Calculated properties

## ZrIrSi (201) surface (Pnma, no. 62)
PBEsol results
E_surf: 2.52 J m-2

## GdSc22CrTe12S24 (011) surface (Pmm2, no. 25)
r2SCAN+rVV10 results
remark: may be polar
E_surf: 0.71 J m-2